SSeSn2 in No. 26, temperature: 600, bands: hse06, carriers: electrons, doping: 19 | r2SCAN's bands fitted to HSE06's (with spin-orbit coupling) | band-gap energy of the bands employed, from HSE06 with spin-orbit coupling (SOC): 0.85 eV
zincblende gallium arsenide in No. 216 | ensemble Monte Carlo (on r2SCAN's valleys corrected by HSE06) | average electron transit velocity for the first 50 nm traveled in a 100 kV/cm field: 5.53 10⁷ cm/s | drift velocity of electrons in an electric field of 100 kV/cm: 0.75 10⁷ cm/s
Bi3InSe6 in R3m | derived from AMSET without the carriers' screening of phonons (r2SCAN's bands fitted to HSE06's, with spin-orbit coupling), and from the phonons' Boltzmann equation (r2SCAN+rVV10) | maximum p-type thermoelectric figure of merit at 900 K (κ_L scaled from 300 K): 0.42
lanthanum zinc telluride La4ZnTe3 in No. 221, element: Zn | r2SCAN+rVV10, harmonic | r2SCAN rms vibrational amplitude of Zn per Cartesian direction at 298 K: 0.119 Å
BS3Sc4 in No. 166 | DFT-LDA | magnetic moment per atom: 0.0 μB per atom
BaGa2Se4 in Cccm, temperature: 300 | HSE | highest principal lattice thermal conductivity at 300 K from the Peierls–Boltzmann equation with the HSE06 hybrid functional: 3.72 W/m·K | average isotopically pure lattice thermal conductivity at 300 K (BTE, HSE06): 2.09 W/m·K | four-phonon scattering fraction for heat-carrying phonons at 300 K (BTE, HSE06): 9.2 % | Λ at κ_cum/κ_L = 0.5 (HSE06 phonon BTE, 300 K): 18.9 nm | κ_ph(300 K) along a from HSE06 Boltzmann transport calculations: 3.72 W/m·K | phononic thermal conductivity κ_ph parallel to the crystallographic b axis at 300 K from the BTE at the HSE06 level: 1.27 W/m·K
gallium chromium oxide Ga4Cr2O9 in No. 165 | r2SCAN+U | G: 112 GPa | E: 290 GPa
trirutile magnesium bismuthate, (2 1 3) slab | r²SCAN | surface energy γ: 1.0 J/m2
Pd-Cu compound Pd3Cu13 in No. 38 | r2SCAN, quasi-harmonic to first order | direction-averaged linear expansion coefficient α_L(300 K) computed with the r2SCAN functional: 14.31 ×10⁻⁶ K⁻¹ | average linear thermal expansion coefficient from 300 to 1000 K calculated with r2SCAN: 14.9 ×10⁻⁶ K⁻¹ | mode-averaged Grüneisen parameter at 300 K calculated with the r²SCAN functional: 2.16 | r2SCAN thermal pressure coefficient at 300 K: 6.99 MPa/K
scandium aluminum silicide Sc3AlSi2 in No. 71 | r²SCAN | formation enthalpy: -0.7 eV/atom
As3GeW2 in No. 115 | r²SCAN | cell volume per atom: 17 Å³ per atom
Ag3SnTe3 in P21/c | HSEsol | calculated smallest direct gap: 0.91 eV | calculated density: 6.56 g/cm³ | E_compound − E_competing phases: 67 meV per atom
Hf2Ti2N3 in C2/m, (101) surface | r²SCAN | surface energy γ: 2.0 J/m2
Ba3I2O5Sc2 in No. 139 | a photodiode's simulation (drift-diffusion, with HSE06's gap and AMSET on r2SCAN's bands) | bandwidth (BW) as a photodiode: 1.58 GHz | bandwidth-efficiency product (BEP): 1.58 GHz | J_sat: 188.9 A/cm² | QE (λ = 193 nm): 100 %
FeO10P2Ti2 in No. 14 | r2SCAN+U (remark: the magnetic order is undecided) | magnetic moment per atom: 0.3 μB per atom
GeO6Ta2 in No. 15 | HSE | calculated smallest direct gap: 3.46 eV | calculated E_gap with SO coupling: 3.40 eV | calculated density: 7.76 g/cm³ | E_compound − E_competing phases: 27 meV per atom
AsSb4Te7 in No. 164 | rev-vdW-DF2 | formation enthalpy: -0.1 eV/atom
ZrSiO4 (zirconium silicate) in No. 141, (1 0 0) slab | r2SCAN+rVV10 | surface energy γ: 1.3 J/m2
zirconium iron nitride Zr4FeN2 in No. 63 | r²SCAN | cell volume per atom: 15 Å³ per atom
CdGeIn2N4 in No. 121 | r²SCAN | calculated density: 6.82 g/cm³ | E_compound − E_competing phases: 12 meV per atom | cohesive energy per atom: 3.69 eV/atom
CuAu-ordered AlAs2Ga in No. 115, temperature: 300, grain: 20 | r²SCAN | r2SCAN Boltzmann-transport lattice thermal conductivity κ_l along the best-conducting direction at 300 K: 45.13 W/m·K | isotope-pure κ_ph at T = 300 K, averaged over directions (BTE, r2SCAN): 43.82 W/m·K | four-phonon (4ph) share of scattering among the phonons responsible for heat transport at 300 K from the Peierls–Boltzmann equation in r2SCAN: 10.1 % | phonon mean free path at which the normalized cumulative κ_L reaches 0.5 (BTE with r2SCAN, T = 300 K): 241.5 nm | κ_ph,a (300 K, r2SCAN BTE): 45.13 W/m·K | κ_L along b at 300 K (r2SCAN, phonon BTE): 45.13 W/m·K [experimental value: Al0.5Ga0.5As (alloy, F-43m): thermal conductivity 11 W/(m K) (alloy)]
potassium thallium bromide KTlBr4 in No. 52 | strained cells' stresses (r2SCAN+rVV10) | AMSET input longitudinal modulus: 22 GPa
yttrium indium selenide Y5InSe4 in No. 87 | r2SCAN+rVV10 | G: 44 GPa | E: 111 GPa
erbium cobalt carbide ErCoC in No. 131, wavelength: 633, thickness: 10 | GGA-PBEsol | colour coordinate b*: 0.0 | chroma √(a*² + b*²): 3 | solar-weighted absorptance of a planar surface: 47 % | T_vis (daylight, 10 nm thick film): 26 % | width of the photon-energy range with indefinite permittivity: 0.08 eV | reflectance difference between polarizations at 633 nm: 2 points
lutetium cadmium oxide Lu2CdO4 in No. 227 | Boltzmann equation in r2SCAN | max-to-min anisotropy ratio of the phonon thermal conductivity at 300 K from r²SCAN BTE calculations: 1.00 | minimum over directions of the lattice thermal conductivity κ_l at 300 K from r2SCAN Boltzmann transport: 12.14 W/m·K | mean fractional phonon linewidth ⟨Γ/ω⟩ at T = 300 K from r²SCAN: 1.9 % | r2SCAN BTE lattice thermal conductivity at 300 K, averaged over x, y and z: 12.14 W/m·K
CuHgMn2O6 in P-1, temperature: 300, grain: 20 | HSE | four-phonon scattering fraction for heat-carrying phonons at 300 K (BTE, HSE06): 8.5 % | Λ at κ_cum/κ_L = 0.5 (HSE06 phonon BTE, 300 K): 17.5 nm
magnesium zirconium nitride Mg3Zr3N in No. 227 | r²SCAN | bulk modulus B_0: 96 GPa
CrSbO4 (chromium antimonate) in No. 65, temperature: 300 | HSE (remark: without scattering by spins) | highest principal lattice thermal conductivity at 300 K from the Peierls–Boltzmann equation with the HSE06 hybrid functional: 79.72 W/m·K | average isotopically pure lattice thermal conductivity at 300 K (BTE, HSE06): 55.71 W/m·K | κ_ph(300 K) along a from HSE06 Boltzmann transport calculations: 49.16 W/m·K | phononic thermal conductivity κ_ph parallel to the crystallographic b axis at 300 K from the BTE at the HSE06 level: 35.78 W/m·K | lattice thermal conductivity along the c axis at 300 K (BTE, HSE06): 79.72 W/m·K
Mg2ScCr3S8 in R-3m | HSE | calculated E_gap: 2.6 eV
magnesium cadmium tin phosphide MgCdSn2P4 in No. 82, (1 0 3) slab | r2SCAN+rVV10 (remark: may be polar) | surface energy γ: 1.0 J/m2
yttrium silver oxide YAg3O4 in No. 223 | r²SCAN | formation enthalpy: -1.1 eV/atom
ZnInGaO4 (indium gallium zinc oxide) in No. 160 | r2SCAN+rVV10 | cell volume per atom: 12 Å³ per atom